DFT results

compound, symmetry, theory, result
Y5Si2As2, Cmce, r2SCAN, bulk modulus 77 GPa
BaIr, P63/mmc, r2SCAN, volume 30.3 Å³/atom
FePdAu, Cmcm, r2SCAN, field gradient Vzz (Fe) 3.79 ×10²¹ V/m²; field gradient's asymmetry (Fe) 0.43; field gradient Vzz (Pd) 4.86 ×10²¹ V/m²; field gradient's asymmetry (Pd) 0.44; quadrupole coupling size (Pd) 77.5 MHz; highest NQR line (Pd) 22.5 MHz
PaBr3, "P-1, #2", r2SCAN+rVV10 shifted to the HSE06 gap, refractive index at 589 nm (at 25° from b) 1.82; refractive index at 589 nm (at 53° from c) 1.83; refractive index at 589 nm (at 38° from c) 2.27